DFT results

[DFT-r2SCAN] N vacancy with added OH near the interface of Al2O3 on GaN(0001), Al₂O₃/GaN interface 1, gallium-polar (0001) orientation of the GaN, 1.5 Å into the GaN (remark: one site in one model; shallow levels aren't counted; the passivant doesn't stay bonded at the defect): stable charge with the Fermi level at the VBM of GaN = 2 e, stable charge with the Fermi level at the CBM of GaN = 0.00 e
[DFT-r2SCAN] interstitial O near the interface of Al2SiO5 on GaN(0001), 0.0 Å into the amorphous Al2SiO5 from interface 2, the N face, (000-1), of GaN against Al2SiO5, bonded to 1 Al + 3 Ga at charge +2, bonded to 1 Ga + 2 Si at charge -2 (remark: one site in one model; shallow levels aren't counted; includes a wider rearrangement of the stack; the defect moves or rebonds away from this site; its depth differs with its charge): stable charge with the Fermi level at the VBM of GaN = 2 e, stable charge with the Fermi level at the CBM of GaN = -2 e
[TASK] S_N at an interfacial N dangling bond with three Ga back-bonds in SiO₂ on the polar faces of GaN, SiO₂/GaN interface 2, nitrogen-polar (0001̄) orientation of the GaN, 1.1 Å into the GaN (remark: one site in one model; shallow levels aren't counted; the defect moves or rebonds away from this site): stable charge with the Fermi level at the VBM of GaN = 2 e, stable charge with the Fermi level at the CBM of GaN = 0.00 e
[DFT-HSE06] N vacancy with added OH near the interface of Si3N4 on the polar faces of GaN, a-Si₃N₄/GaN(0001) Ga-face, interface 1, 1.2 Å into the a-Si₃N₄ (remark: one site in one model; shallow levels aren't counted; the passivant doesn't stay bonded at the defect): stable charge with the Fermi level at the VBM of GaN = 2 e, stable charge with the Fermi level at the CBM of GaN = 0.00 e